First-principles data

Q: What does RPBE//rev-vdW-DF2 give for the reaction Ni(tmeda)Cl2* → NiCl2* + tmeda* on Ni/Si-terminated NiSi(111) precovered with 2.6 H per nm² (1.54 nm² cell, tmeda: tetramethylethylenediamine) (remark: an adsorbed state may be short-lived; the path may rise further; only an estimate, as no saddle converged; may be bound too weakly, as this method favours another spin)?
A: The intrinsic activation energy of the surface step, from the adsorbed reactant is 0.21 eV.

Q: What does PBEsol on HSE06 geometries give for an O vacancy complexed with a Nb substitutional on Zr (VO–NbZr) in m-zirconia (charge 0, spin 1/2, on the O site with 4 Zr at a mean 2.21 Å, about C1 symmetry, nucleus: Zr with 6 O at 2.07 to 2.22 Å, 3.39 Å from the atom with the most spin)?
A: The spin-up minus spin-down electron count in the atom's Voronoi cell is 0.021 electrons.

Task: estimate the ωB97X-D3(BJ) result for the gas-phase abstraction Ni(Me-amd)2 + OH → Ni(CH3NC(CH2)NCH3)(Me-amd) + H2O (Me-amd: N,N'-dimethylacetamidinate).
Answer: activation entropy at 298 K and 1 bar relative to the separated reactants on the doublet surface -185.0 J/(mol K) and zero-point vibrational energy contribution to the enthalpy of activation from separated reactants along the doublet path 5.5 kJ/mol

Task: estimate the RPBE//rev-vdW-DF2 result for the reaction Ru(acac)2(CO)2* → Ru(CH3C(O)CHC(CH2)O)(acac)(CO)2* + H* on Ru(10-15) precovered with 8.9 H per nm² (1.69 nm² cell, acac: acetylacetonate) (remark: it binds differently on the clean surface).
Answer: coverage-induced shift of the transition-state energy from its clean-surface value, both relative to the gas phase 1.59 eV